Crystal & Space group & Case & Functional & Defect formation energy [eV] \\
\hline
Rh$_{3}$CoAl$_{4}$ & P4/mmm, no. 123 & neutral O interstitial, relative to the pure elements, supercell of 32 atoms & r2SCAN & 0.79 \\
Pd$_{3}$Au$_{12}$In & P4/mmm, no. 123 & neutral vacancy on the Pd sublattice (site 1 of 2), relative to the pure elements, supercell of 32 atoms & r2SCAN & 0.81 \\